1. In₂GaAlN₂P₂ (Pm, No. 6): DFT-PBEsol ΔHf -0.2 eV/atom